{"compound": "Mg2GeTe4", "space_group": "Pnma", "method": "r2SCAN+rVV10", "shear modulus of elasticity [GPa]": 19, "E [GPa]": 48}
{"compound": "HfCo2Si2", "space_group": "I4/mmm", "method": "r²SCAN", "shear modulus of elasticity [GPa]": 123, "E [GPa]": 309}